Calculated properties

cubic Ge2Ni6Sc3 in Im-3m was studied in DFT-r2SCAN, where its plasma energy equals 1.68 eV, its rms electron group velocity at EF equals 1.76 ×10⁵ m/s and its ρλ equals 32.1 ×10⁻¹⁶ Ω m².
monoclinic AgAu2Sn4 in C2/m was studied in DFT-r2SCAN, where its CIELAB lightness L* equals 90, its a* value equals -1, its colour coordinate b* equals 0.00 and its C* (CIELAB color) equals 1.
monoclinic HfMgN4Zr2 in P2/m was studied in DFT-r2SCAN, where its occupation n_5d per Hf atom equals 2.3, its barycentre of the filled part of the Hf 5d band referenced to the Fermi energy equals -4.77 eV, its occupation n_4d per Zr atom equals 2.4, its barycentre of the filled part of the Zr 4d band referenced to the Fermi energy equals -4.43 eV, its occupation n_2p per N atom equals 4.3 and its barycentre of the filled part of the N 2p band referenced to the Fermi energy equals -4.89 eV.
Within DFT-r2SCAN, C7H6Cl2OS in P212121 is found to have a bandgap (r2SCAN, SOC not included) of 3.61 eV.